Computed values

compound	symmetry	case	method	remark	result
hexagonal GaN	-	V_N–Cd_Ga pair, net spin 1 μB at charge +1 and 0 μB at charge 0	HISS	one charge is never the lowest (negative U); such values missed their lab check	FWHM at 0 K of the luminescence from electron capture by a centre of charge +1 0.41 eV
monoclinic ZrO2	P2_1/c	Os_Zr defect, net spin 2 μB at charge 0 and 1 μB at charge -1	DD-r²SCAN	such values missed their lab check	FWHM at 0 K of the luminescence from electron capture by a centre of charge 0 0.53 eV
4H-SiC	P63mc	As on Si's site next to a vacancy of C, on the hexagonal site of C and the hexagonal site of Si, net spin 1 μB at charge +2 and 0 μB at charge +1	HISS	such values missed their lab check	FWHM at 0 K of the luminescence from electron capture by a centre of charge +2 0.37 eV; emission FWHM at 0 K for hole capture in charge state +1 0.38 eV
β-Si3N4	-	V_N–Ge_Si pair, on the N site with 3 Si neighbours at a mean 1.74 Å, net spin 0 μB at charge -1 and 1 μB at charge -2, in a metastable form at charge -1	r2SCAN meta-GGA	such values missed their lab check	emission FWHM at 0 K for hole capture in charge state -2 0.57 eV
monoclinic HfO2	P2_1/c	Se_O defect, on the O site with 3 Hf neighbours at a mean 2.08 Å, net spin 0 μB at charge +4 and 1 μB at charge +3, in a metastable form at charge +4	HISS	it has rearranged away from the named sites; one charge is never the lowest (negative U); such values missed their lab check	FWHM at 0 K of the luminescence from electron capture by a centre of charge +4 0.55 eV
diamond cubic Si	Fd-3m	Sb on Si's site next to a vacancy of Si, net spin 0 μB at charge +1 and 1 μB at charge 0	HISS	the spin is unsure; such values missed their lab check	FWHM at 0 K of the luminescence from electron capture by a centre of charge +1 0.13 eV; emission FWHM at 0 K for hole capture in charge state 0 0.12 eV
β-Ga2O3	C2/m	vacancy of Ga, on the Ga site with 4 O neighbours at a mean 1.84 Å, net spin 3 μB at charge +2 and 2 μB at charge +1	DD-r²SCAN	the same atoms are lower as another defect; the spin is unsure; such values missed their lab check	FWHM at 0 K of the luminescence from electron capture by a centre of charge +2 0.64 eV
corundum (Al2O3)	-	C_i defect, net spin 1 μB at charge -1 and 0 μB at charge -2	HISS	such values missed their lab check	FWHM at 0 K of the luminescence from electron capture by a centre of charge -1 0.70 eV; emission FWHM at 0 K for hole capture in charge state -2 0.68 eV
cubic GaAs	-	Ni_Ga defect, net spin 2 μB at charge -1 and 1 μB at charge -2	HSE06 hybrid DFT	such values missed their lab check	emission FWHM at 0 K for hole capture in charge state -2 0.12 eV
alpha-quartz SiO2	P3221	Re on Si's site, net spin 1 μB at charge +2 and 2 μB at charge +1	r2SCAN meta-GGA	such values missed their lab check	FWHM at 0 K of the luminescence from electron capture by a centre of charge +2 0.62 eV
wurtzite ZnO	-	Ag_Zn defect, net spin 1 μB at charge 0 and 0 μB at charge -1	DD-r²SCAN	such values missed their lab check	FWHM at 0 K of the luminescence from electron capture by a centre of charge 0 0.48 eV; emission FWHM at 0 K for hole capture in charge state -1 0.40 eV
cubic diamond (C)	-	Fe_C defect, net spin 1 μB at charge +1 and 0 μB at charge 0	HSE06 hybrid DFT	such values missed their lab check	FWHM at 0 K of the luminescence from electron capture by a centre of charge +1 0.21 eV; emission FWHM at 0 K for hole capture in charge state 0 0.20 eV
diamond-cubic Ge	Fd-3m	Ag_Ge defect, net spin 0 μB at charge +1 and 1 μB at charge 0	DD-r²SCAN	the spin is unsure; depends on the cell's size; such values missed their lab check	FWHM at 0 K of the luminescence from electron capture by a centre of charge +1 0.05 eV; emission FWHM at 0 K for hole capture in charge state 0 0.03 eV
wurtzite AlN	P6_3mc	Ca_Al defect, net spin 1 μB at charge 0 and 0 μB at charge -1	r2SCAN meta-GGA	such values missed their lab check	FWHM at 0 K of the luminescence from electron capture by a centre of charge 0 0.51 eV